formula, space group, theory, remark, formation energy per atom [eV per atom]
C1 V3, No. 63, optB88-vdW, doubtful: it includes the strain energy of another functional's geometry, -0.40